{"compound": "CuCoRuTa", "space_group": "No. 216", "method": "DFT-PBEsol", "bulk modulus [GPa]": 245}